Computed values

When Cu2Ra3H8 (R-3m) is calculated with r2SCAN, the electron DOS mass m_de is 1.9 m0, the CB effective density of states at room temperature is 6.5e+19 per cm³, the splitting between the lowest and second-lowest conduction bands is 0.64 eV, the effective hole mass is 1.3 m0, the valence-band density-of-states effective mass is 3.1 m0 and the effective valence band density of states (300 K) is 1.4e+20 per cm³.
When GdTl3Br6 (C2) is calculated with r²SCAN+rVV10, the electron DOS mass m_de is 22 m0, the CB effective density of states at room temperature is 2.6e+21 per cm³, the energy offset of the next same-spin conduction band is 0.04 eV, the energy of the opposite-spin conduction band minimum above the CBM is 0.51 eV, the effective hole mass is 1.3 m0 and the valence-band density-of-states effective mass is 1.1 m0.
We ran r2SCAN on Na3CuCO7P (P2_1/m) and found that its electron DOS mass m_de is 10 m0, its CB effective density of states at room temperature is 8.5e+20 per cm³, its energy offset of the next same-spin conduction band is 0.08 eV, its effective hole mass is 6.2 m0, its valence-band density-of-states effective mass is 6.2 m0 and its effective valence band density of states (300 K) is 3.9e+20 per cm³.
We ran r2SCAN on Pd2Nd2O7 (Fd-3m) and found that its electron DOS mass m_de is 1.6 m0, its CB effective density of states at room temperature is 5.1e+19 per cm³, its splitting between the lowest and second-lowest conduction bands is 0.00 eV, its effective hole mass is 1.9 m0, its valence-band density-of-states effective mass is 5.9 m0 and its effective valence band density of states (300 K) is 3.6e+20 per cm³.
When half-Heusler YPdSb (F-43m) is calculated with r2SCAN, the electron DOS mass m_de is 2.4 m0, the CB effective density of states at room temperature is 9.3e+19 per cm³, the splitting between the lowest and second-lowest conduction bands is 1.78 eV, the effective hole mass is 0.21 m0, the valence-band density-of-states effective mass is 0.63 m0 and the effective valence band density of states (300 K) is 1.2e+19 per cm³.
We ran r2SCAN on AgTl2KF8 (Pmmm) and found that its electron DOS mass m_de is 0.52 m0, its CB effective density of states at room temperature is 9.3e+18 per cm³, its splitting between the lowest and second-lowest conduction bands is 2.09 eV, its effective hole mass is 11 m0, its valence-band density-of-states effective mass is 23 m0 and its effective valence band density of states (300 K) is 2.8e+21 per cm³.
When Na4LiBiO5 (C2/m) is calculated with r2SCAN, the electron DOS mass m_de is 0.45 m0, the CB effective density of states at room temperature is 7.5e+18 per cm³, the splitting between the lowest and second-lowest conduction bands is 3.07 eV, the effective hole mass is 2.1 m0, the valence-band density-of-states effective mass is 7.4 m0 and the effective valence band density of states (300 K) is 5.1e+20 per cm³.
We ran r2SCAN on GaLaBaO4 (P2_1/m) and found that its electron DOS mass m_de is 0.78 m0, its CB effective density of states at room temperature is 1.7e+19 per cm³, its splitting between the lowest and second-lowest conduction bands is 0.74 eV, its effective hole mass is 2.3 m0, its valence-band density-of-states effective mass is 4.9 m0 and its effective valence band density of states (300 K) is 2.7e+20 per cm³.
When Mg2SbO6As (Cmcm) is calculated with r2SCAN, the electron DOS mass m_de is 2.2 m0, the CB effective density of states at room temperature is 8.2e+19 per cm³, the splitting between the lowest and second-lowest conduction bands is 1.23 eV, the effective hole mass is 3.6 m0, the valence-band density-of-states effective mass is 5.4 m0 and the effective valence band density of states (300 K) is 3.2e+20 per cm³.
When PdCuNa2F8 (Cmmm) is calculated with r2SCAN, the electron DOS mass m_de is 13 m0, the CB effective density of states at room temperature is 1.1e+21 per cm³, the energy offset of the next same-spin conduction band is 0.00 eV, the valence-band density-of-states effective mass is 28 m0, the effective valence band density of states (300 K) is 3.6e+21 per cm³ and the energy offset ΔE to the next same-spin valence band is 0.40 eV.
We ran r²SCAN+rVV10 on AuLaS2 (Pnnm) and found that its electron DOS mass m_de is 0.75 m0, its CB effective density of states at room temperature is 1.6e+19 per cm³, its splitting between the lowest and second-lowest conduction bands is 0.00 eV, its effective hole mass is 0.85 m0, its valence-band density-of-states effective mass is 2.7 m0 and its effective valence band density of states (300 K) is 1.1e+20 per cm³.
We ran r²SCAN+rVV10 on AgBr3 (R-3m) and found that its electron DOS mass m_de is 0.40 m0, its CB effective density of states at room temperature is 6.3e+18 per cm³, its splitting between the lowest and second-lowest conduction bands is 3.88 eV, its effective hole mass is 1.1 m0, its valence-band density-of-states effective mass is 2.6 m0 and its effective valence band density of states (300 K) is 1.1e+20 per cm³.
When nickel pyroarsenate (Ni2As2O7) (P1) is calculated with r²SCAN+U, the electron DOS mass m_de is 0.39 m0, the CB effective density of states at room temperature is 6.1e+18 per cm³, the energy offset of the next same-spin conduction band is 0.57 eV, the effective hole mass is 35 m0, the valence-band density-of-states effective mass is 13 m0 and the effective valence band density of states (300 K) is 1.2e+21 per cm³.
When WLu2O6 (P2_12_12_1) is calculated with r2SCAN, the electron DOS mass m_de is 15 m0, the CB effective density of states at room temperature is 1.4e+21 per cm³, the splitting between the lowest and second-lowest conduction bands is 0.00 eV, the effective hole mass is 12 m0, the valence-band density-of-states effective mass is 14 m0 and the effective valence band density of states (300 K) is 1.3e+21 per cm³.
We ran r²SCAN+rVV10 on Ce2H2I3Cl (P3m1) and found that its electron DOS mass m_de is 13 m0, its CB effective density of states at room temperature is 1.1e+21 per cm³, its energy offset of the next same-spin conduction band is 0.05 eV, its valence-band density-of-states effective mass is 14 m0, its effective valence band density of states (300 K) is 1.3e+21 per cm³ and its energy offset ΔE to the next same-spin valence band is 0.18 eV.
When MnTlNaCl4 (P2_1/m) is calculated with r²SCAN+U+rVV10, the electron DOS mass m_de is 2.0 m0, the CB effective density of states at room temperature is 7.1e+19 per cm³, the energy offset of the next same-spin conduction band is 0.04 eV, the effective hole mass is 2.6 m0, the valence-band density-of-states effective mass is 5.8 m0 and the effective valence band density of states (300 K) is 3.5e+20 per cm³.
We ran r²SCAN+rVV10 on C9H11O3N (P1) and found that its electron DOS mass m_de is 3.9 m0, its CB effective density of states at room temperature is 1.9e+20 per cm³, its splitting between the lowest and second-lowest conduction bands is 0.19 eV, its effective hole mass is 13 m0, its valence-band density-of-states effective mass is 16 m0 and its effective valence band density of states (300 K) is 1.6e+21 per cm³.
When AmGdBa2O6 (Fm-3m) is calculated with r2SCAN, the electron DOS mass m_de is 35 m0, the CB effective density of states at room temperature is 5.2e+21 per cm³, the energy offset of the next same-spin conduction band is 0.00 eV, the effective hole mass is 4.7 m0, the valence-band density-of-states effective mass is 5.7 m0 and the effective valence band density of states (300 K) is 3.4e+20 per cm³.
When ZnCaP14 (Pnma) is calculated with r2SCAN, the electron DOS mass m_de is 3.8 m0, the CB effective density of states at room temperature is 1.8e+20 per cm³, the splitting between the lowest and second-lowest conduction bands is 0.00 eV, the effective hole mass is 2.2 m0, the valence-band density-of-states effective mass is 1.8 m0 and the effective valence band density of states (300 K) is 5.9e+19 per cm³.
When AlZnF5 (Immm) is calculated with r2SCAN, the electron DOS mass m_de is 0.57 m0, the CB effective density of states at room temperature is 1.1e+19 per cm³, the splitting between the lowest and second-lowest conduction bands is 4.77 eV, the effective hole mass is 6.4 m0, the valence-band density-of-states effective mass is 10 m0 and the effective valence band density of states (300 K) is 8.4e+20 per cm³.
When CrGa2SbO8 (Cmmm) is calculated with r²SCAN+U, the electron DOS mass m_de is 4.7 m0, the CB effective density of states at room temperature is 2.6e+20 per cm³, the energy offset of the next same-spin conduction band is 0.48 eV, the effective hole mass is 1.9 m0, the valence-band density-of-states effective mass is 1.8 m0 and the effective valence band density of states (300 K) is 5.9e+19 per cm³.
When Tl2CeTmSe4 (P2/m) is calculated with r²SCAN+rVV10, the electron DOS mass m_de is 6.9 m0, the CB effective density of states at room temperature is 4.5e+20 per cm³, the energy offset of the next same-spin conduction band is 0.00 eV, the energy of the opposite-spin conduction band minimum above the CBM is 0.15 eV, the valence-band density-of-states effective mass is 14 m0 and the effective valence band density of states (300 K) is 1.3e+21 per cm³.
When NbPuBa2O6 (C2/m) is calculated with r2SCAN, the electron DOS mass m_de is 0.94 m0, the CB effective density of states at room temperature is 2.3e+19 per cm³, the energy offset of the next same-spin conduction band is 0.08 eV, the energy of the opposite-spin conduction band minimum above the CBM is 0.34 eV, the effective hole mass is 15 m0 and the valence-band density-of-states effective mass is 9.9 m0.
We ran r²SCAN+rVV10 on UTl2S2Br4 (C2/m) and found that its electron DOS mass m_de is 29 m0, its CB effective density of states at room temperature is 3.8e+21 per cm³, its splitting between the lowest and second-lowest conduction bands is 0.11 eV, its effective hole mass is 3.5 m0, its valence-band density-of-states effective mass is 4.8 m0 and its effective valence band density of states (300 K) is 2.7e+20 per cm³.
We ran r2SCAN on CsSb(PO4)2 (P-3) and found that its electron DOS mass m_de is 1.1 m0, its CB effective density of states at room temperature is 3e+19 per cm³, its splitting between the lowest and second-lowest conduction bands is 3.06 eV, its effective hole mass is 4.1 m0, its valence-band density-of-states effective mass is 7.4 m0 and its effective valence band density of states (300 K) is 5.1e+20 per cm³.
When RuFeSr2O6 (C2/m) is calculated with r²SCAN+U, the electron DOS mass m_de is 7.2 m0, the CB effective density of states at room temperature is 4.9e+20 per cm³, the energy offset of the next same-spin conduction band is 0.04 eV, the effective hole mass is 2.4 m0, the valence-band density-of-states effective mass is 7.8 m0 and the effective valence band density of states (300 K) is 5.5e+20 per cm³.
We ran r²SCAN+rVV10 on VRb2SeS2 (C2/m) and found that its electron DOS mass m_de is 2.7 m0, its CB effective density of states at room temperature is 1.1e+20 per cm³, its splitting between the lowest and second-lowest conduction bands is 0.48 eV, its effective hole mass is 4.2 m0, its valence-band density-of-states effective mass is 8.2 m0 and its effective valence band density of states (300 K) is 5.9e+20 per cm³.
When C8H8OS2 (P-1) is calculated with r²SCAN+rVV10, the electron DOS mass m_de is 11 m0, the CB effective density of states at room temperature is 9.5e+20 per cm³, the splitting between the lowest and second-lowest conduction bands is 0.00 eV, the effective hole mass is 4.9 m0, the valence-band density-of-states effective mass is 4.4 m0 and the effective valence band density of states (300 K) is 2.3e+20 per cm³.
We ran r2SCAN on AlLi3SiO5 (Pna2_1) and found that its electron DOS mass m_de is 0.54 m0, its CB effective density of states at room temperature is 1e+19 per cm³, its splitting between the lowest and second-lowest conduction bands is 0.38 eV, its effective hole mass is 7.6 m0, its valence-band density-of-states effective mass is 11 m0 and its effective valence band density of states (300 K) is 9.5e+20 per cm³.
When CrMn3MgO8 (Cm) is calculated with r²SCAN+U, the electron DOS mass m_de is 3.0 m0, the CB effective density of states at room temperature is 1.3e+20 per cm³, the energy offset of the next same-spin conduction band is 0.10 eV, the effective hole mass is 2.8 m0, the valence-band density-of-states effective mass is 4.3 m0 and the effective valence band density of states (300 K) is 2.3e+20 per cm³.
We ran r²SCAN+rVV10 on C15H15O2RuS (P-1) and found that its electron DOS mass m_de is 11 m0, its CB effective density of states at room temperature is 8.8e+20 per cm³, its splitting between the lowest and second-lowest conduction bands is 0.44 eV, its effective hole mass is 4.5 m0, its valence-band density-of-states effective mass is 5.2 m0 and its effective valence band density of states (300 K) is 3e+20 per cm³.
We ran r²SCAN+rVV10 on InCuBr4 (P-42c) and found that its electron DOS mass m_de is 0.37 m0, its CB effective density of states at room temperature is 5.7e+18 per cm³, its splitting between the lowest and second-lowest conduction bands is 0.67 eV, its effective hole mass is 6.2 m0, its valence-band density-of-states effective mass is 10 m0 and its effective valence band density of states (300 K) is 7.9e+20 per cm³.